formula & system & method & remark & result \\
\hline
clean amorphous InGaZnO$_4$ & surface In atom (bonded to 4 O, and to Cl of the adsorbate; 1.2 Å below the adsorbate-free surface's top heavy atom) beside intact adsorbed MoO2Cl2, θ = 0.86 nm⁻² & PBEsol ΔSCF on r²SCAN+rVV10 geometries & its lab check passed, but had no case like this; one small patch, and a learned potential made the glass; partly dissociated, with a bond stretched by over 18%; at best metastable, as a reacted form is lower & binding energy offset of the indium 3d5/2 photoemission peak from the substrate's own peak 0.43 eV \\
hydroxylated α-cristobalite SiO$_2$(101) with 4.9 single silanols per nm² & reaction O-H* + MoOCl4 → O-MoCl4(OH)* (addition across a double bond), surface supercell of 1.63 nm² & transition-state theory on HSE06-D3(BJ)//r²SCAN+rVV10 & not checked against measurements; a higher saddle may lie on the way & log10 of the number of barrier crossings per second per free site from the gas at 1 Torr, 100 °C -2.7; log10 of the number of barrier crossings per second per free site from the gas at 1 Torr, 200 °C -2.1; log10 of the number of barrier crossings per second per free site from the gas at 1 Torr, 300 °C -1.7; log10 of the number of barrier crossings per second per free site from the gas at 1 Torr, 400 °C -1.4; log₁₀ of the first-order rate constant for reaction from the adsorbed state, in s⁻¹, at 100 °C -2.7; log₁₀ of the first-order rate constant for reaction from the adsorbed state, in s⁻¹, at 200 °C 0.5 \\